tetragonal EuMnCoAs2 (I-4m2), under uniaxial strain of +2.4% in the [110] direction, other dimensions fixed | GGA-PBEsol | net magnetic moment μ: 1.4 μB/atom
hexagonal Zr6MnTe2 (P-62m) | GGA-PBE | net magnetic moment μ: 0.2 μB/atom